Simulation summary

* MoN2F4 (P-1), +1.6% uniaxial strain along [100]: HISS largest on-site spin moment 1.237 Bohr magnetons
* Pb₂CoI₆ (C2/m): PBEsol+SOC largest on-site spin moment 2.328 Bohr magnetons, maximum absolute local orbital moment 0.267 Bohr magnetons
* Co₂BaF₆ (P3̄1m): HSE06 hybrid DFT largest on-site spin moment 2.742 Bohr magnetons
* CrF3 (R-3c): HISS largest on-site spin moment 2.591 Bohr magnetons [lab value: ordered moment = 3 μB (rhombohedral VF3 type, for Cr, neutron diffraction)]